A Ga atom (bonded to 4 O; 3.83 Å from the defect) at an O vacancy holding one H (charge -1; as H on metal; the missing O was bonded to 2 Ga and 1 Zn; nearest metals Ga at 1.2 Å, Ga at 1.8 Å, Zn at 2.5 Å, Ga at 3.3 Å and Ga at 3.3 Å) in amorphous gallium-zinc oxide (5:1 Ga:Zn) was studied in DFT (r2SCAN) (remark: such values missed their lab check; a learned potential made the glass; metals trap two of the electrons, and in HSE06 such forms are almost never as stable as charge +1), where its ⁷¹Ga quadrupolar coupling constant C_Q equals 16.5 MHz and its electric field gradient asymmetry parameter equals 0.69.
Within DFT (r2SCAN), a Ga atom (bonded to 4 O; 3.20 Å from the defect) at interstitial H (charge -1; as H on metal; nearest metals Zn at 1.7 Å, Zn at 1.7 Å, Ga at 2.5 Å, Zn at 3.0 Å and Ga at 3.2 Å) in amorphous phase of In-Ga-Zn-O with 1:1:2 cation stoichiometry (remark: such values missed their lab check; a learned potential made the glass; usually not the lowest form at this charge) is found to have a ⁷¹Ga quadrupolar coupling constant C_Q of -11.8 MHz and an electric field gradient asymmetry parameter of 0.55.
Within LAK on r²SCAN geometries, a Ga atom (bonded to 4 O; 3.58 Å from the defect) at interstitial H (charge -1; as H on metal; nearest metals Ga at 1.7 Å, Ga at 1.8 Å, Ga at 3.2 Å, Ga at 3.3 Å and Ga at 3.6 Å) in amorphous Ga-Zn oxide (Ga:Zn = 2:1) (remark: such values missed their lab check; a learned potential made the glass; usually not the lowest form at this charge; includes a lasting rearrangement of the glass; the sign means little, as η is near 1) is found to have a ⁷¹Ga quadrupolar coupling constant C_Q of 11.7 MHz.
A Ga atom (bonded to 4 O at 1.83 to 1.90 Å) in amorphous indium-gallium oxide (2:1 In:Ga) (pristine, quenched model 1) was studied in LAK on r²SCAN geometries (remark: such values missed their lab check; a learned potential made the glass), where its ⁷¹Ga quadrupolar coupling constant C_Q equals -15.8 MHz.